Simulation summary

With r2SCAN+rVV10, we obtain for the point defect Ti_{i} in tetragonal Al2SbAs (P-4m2) (alloy with ordered site occupancies) a titanium Bader net charge at a total defect charge of +2 of 1.16 e and a titanium Bader net charge at a total defect charge of +1 of 0.96 e.
With PBEsol on rescaled r2SCAN geometries, we obtain for the Mn–Mn solute pair (both atoms on Ru lattice sites) in hexagonal Ru (P6_3/mmc) (96-site supercell, r = 4.25 Å, lattice-site spacing 4.27 Å, 3 shared neighbours of the host, ↑↑ moments) (remark: the same calculation in r2SCAN missed its lab check on indium's pairs in Cu and Ag; the functionals find different magnetic states) a binding energy of the complex (positive if association is favoured) of -0.001 eV.
With dielectric-dependent r2SCAN hybrid on r2SCAN geometries, we obtain for Sn_Zn at an a-type edge threading dislocation in hexagonal ZnO (P6_3mc) (Burgers vector 1/3⟨11-20⟩, line along [0001], glide plane (1-100), core structure: 8 ring, one defect per 10.4 Å of line) (remark: the same calculation in r2SCAN missed its lab check in Si) a defect–dislocation binding energy for q = +2, positive for attraction of 1.17 eV.
With r2SCAN on HSE06 geometries, we obtain for the (Sc_{Hf}–C_{O}) defect complex in HfZrO4 (Pc) (polar orthorhombic polymorph, (001) planes occupied alternately by hafnium and zirconium, net charge +2, electron spin 1/2, at the oxygen position averaging 2.11 Å from 1 Hf and 2 Zr, symmetry close to C1) a combined contribution of all carbon atoms to the net spin magnetisation of 0.53 electrons, a combined contribution of all hafnium atoms to the net spin magnetisation of 0.00 electrons, a combined contribution of all oxygen atoms to the net spin magnetisation of 0.26 electrons, a combined contribution of all scandium atoms to the net spin magnetisation of 0.08 electrons and a combined contribution of all zirconium atoms to the net spin magnetisation of 0.12 electrons.
With LAK on r2SCAN geometries, we obtain for an O atom (bonded to 3 In and 1 Zn; 3.51 Å from the defect) at interstitial H (charge -1; as a hydroxyl; nearest metals Zn at 2.3 Å, In at 2.5 Å, Zn at 2.5 Å, Zn at 2.7 Å and In at 3.0 Å) in a-In-Zn-O (cation ratio In:Zn = 1:1) (remark: such values missed their lab check; a learned potential made the glass; it may ionize in a larger cell; metals trap two of the electrons, and in HSE06 such forms are almost never as stable as charge +1; includes a lasting rearrangement of the glass) a C_Q (e²qQ/h) of ¹⁷O of -2.80 MHz.
With ωB97X-D3(BJ), we obtain for gaseous Mg(OiPr)2 (name: diisopropoxomagnesium) a ZPE correction of 5.351 eV.
Calculations on one O2 molecule on free-standing monolayer h-BN with a 13-atom hole (the three rings about one B) whose 9 rim atoms each carry one H with RPBE-D3(0) on r2SCAN+rVV10 geometries (remark: r2SCAN+rVV10 missed its lab check on the few such cases measured) yield a physical adsorption energy (negative = energetically favorable) of -0.115 eV.
Calculations on the (Si_{La}–Ge_{La}) defect complex in hexagonal La2O3 (charge -1, spin 1/2, about C1 symmetry, nucleus: O with 1 Ge at 1.95 Å and 3 La at 2.40 to 2.43 Å, 1.95 Å from the atom with the most spin) with HSE06 (remark: this charge is never the stable one) yield a ¹⁷O isotropic hyperfine coupling constant of -3.84 MHz, a ¹⁷O anisotropic HFCC A_aniso (A∥ = A_iso + 2A_aniso) of -7.81 MHz, a CQ(¹⁷O) of -3.10 MHz, a η of 0.06, a spin-up minus spin-down electron count in the atom's Voronoi cell of 0.059 electrons and a s-orbital spin population in the atom's PAW sphere of 0.001 electrons.
With HSE06+D3(BJ)//r2SCAN+rVV10, we obtain for Re_2/ML-MoTe2 (ML = monolayer) (most stable structure located, not reacted with the substrate) (remark: the same calculation in r2SCAN+rVV10 missed its lab check; an atom lies within the surface; includes the cost of raising sunken adatoms to the surface; rests on an intact structure that is metastable against reacting with the surface) a cluster binding energy per atom vs. separated adatoms on the surface (positive = bound) of -2.30 eV and an E_detach (one atom to an isolated adatom) of -4.61 eV.
With PBEsol, we obtain for tetragonal (P42/nmc) ZrO2 with Y on 12.5% of the cation sites and compensating vacancies on 3.12% of the O sites (clamped to the polar phase's (001) plane at -2% biaxial strain, in its own lowest orientation, one quasi-random Zr28Y4O62 cell) (remark: the same calculation in r2SCAN+rVV10 missed its lab check) a mean strain-clamped static permittivity, electronic plus ionic of 34.8, a static relative permittivity perpendicular to the film (constant strain, fourfold axis normal to the film) of 26.1, a minimum principal value of the static relative permittivity tensor at fixed strain of 26.1, an intermediate principal static dielectric constant (strain-clamped) of 36.7 and a largest principal static dielectric constant at fixed strain of 41.7.
With PBEsol ΔSCF on r2SCAN+rVV10 geometries, we obtain for a surface Ru atom (bonded to 6 Al and 4 Ru, and to C of the adsorbate; 0.1 Å above the adsorbate-free surface's top heavy atom) beside intact adsorbed NiCp2 on bare (110) face of RuAl (surface coverage 1.00 nm⁻²) (remark: its lab check passed, but had no case like this; partly dissociated, with a bond stretched by over 18%) a Ru 3d5/2 core-level shift with respect to the substrate line of 0.11 eV.
Calculations on the aqueous half-reaction [Ni(NH3)4(H2O)2]³⁺ + e⁻ ⇌ [Ni(NH3)4(H2O)2]²⁺ with ωB97M-V/SMD//B3LYP-D4 with no outer waters and a literature proton hydration energy (remark: this method missed its lab check; the method's mean absolute error on like measurements is 0.49 V) yield a standard reduction potential vs. SHE of 2.16 V.